Calculated properties

tetragonal intermetallic CaLa2In (P4/mmm)
functional: r2SCAN
enthalpy of formation: -0.33 eV atom⁻¹

Ca2Rh4SnGe3 (P-4m2)
functional: r2SCAN
enthalpy of formation: -0.75 eV atom⁻¹